Simulation summary

| Formula | Symmetry | System | Theory | Result |
|---|---|---|---|---|
| IrAuGe2 | Pmn21 | - | RPBE | density of states within about 0.2 eV of the Fermi energy 0.323 states/eV per atom |
| ScTaGa2As2 | F222 | - | AM05 | density of states within about 0.2 eV of the Fermi energy 0.397 states/eV per atom |
| SnGe7 | Cm | shear strain of +2.25% between the [010] and [100] directions | TPSS | density of states within about 0.2 eV of the Fermi energy 0.037 states/eV per atom; energy relative to the unstrained structure 1.310 meV atom⁻¹; stress in shear 0.737 GPa |
| Pd2GeSi | P21/m | - | DFT-LDA | density of states within about 0.2 eV of the Fermi energy 0.285 states/eV per atom |
| TaOS | Cmmm | - | DFT (PBE) | density of states within about 0.2 eV of the Fermi energy 0.508 states/eV per atom |
| PrO2 | Fm-3m | - | AM05 | density of states within about 0.2 eV of the Fermi energy 1.752 states/eV per atom; average band velocity magnitude at EF 1.872 10⁵ m/s |
| Li2AuGe | F-43m | [001] axis strained uniaxially by +0.8% | RPBE | density of states within about 0.2 eV of the Fermi energy 0.256 states/eV per atom; average band velocity magnitude at EF 9.740 10⁵ m/s |
| Ta2WS6 | Cm | - | PBE+D3(BJ) | density of states within about 0.2 eV of the Fermi energy 0.531 states/eV per atom |
| LiHfZr2 | Pmm2 | at 4.5 GPa | DFT (PBEsol) | density of states within about 0.2 eV of the Fermi energy 1.141 states/eV per atom |
| Zr3Al | Pm-3m | - | r2SCAN meta-GGA | density of states within about 0.2 eV of the Fermi energy 0.713 states/eV per atom; average band velocity magnitude at EF 3.272 10⁵ m/s |
| TiNiSi2 | P4/mmm | - | WC | density of states within about 0.2 eV of the Fermi energy 0.492 states/eV per atom; average band velocity magnitude at EF 4.167 10⁵ m/s |
| InGaP2 | P4/mmm | - | r2SCAN meta-GGA | density of states within about 0.2 eV of the Fermi energy 0.312 states/eV per atom |